Within vdW-DF, ZnCd4SeTe4 [I-4m2, no. 119] is found to have a formation enthalpy of -0.46 eV/atom.

ZnBeBr4 [I222, no. 23] was studied in SevenNet-l3i5+D3(BJ) (machine-learned potential), where its formation enthalpy equals -1.11 eV/atom.

Within DFT (PBEsol), Zn3MgSe2Te2 [C2, no. 5] is found to have a formation enthalpy of -0.63 eV/atom.

Within PET-MAD-S 1.6 (machine-learned potential), Sn2Sr [P-3m1, no. 164] is found to have a formation enthalpy of -0.61 eV/atom.